Computed values

When PbSi₃C₂Ge₂ (Cm) is calculated with PBEsol, the formation energy is 0.33 eV/atom.
When Ga₆N₅P (Cm) is calculated with MACE-MPA-0 (machine-learned potential), the formation energy is -0.35 eV/atom.
We ran LDA on SnWO₅ (Pm) (remark: doubtful: it includes the strain energy of another functional's geometry) and found that its formation energy is -2.10 eV/atom.
When HfTi2O6 (C2) is calculated with PBE, the formation energy is -3.12 eV/atom.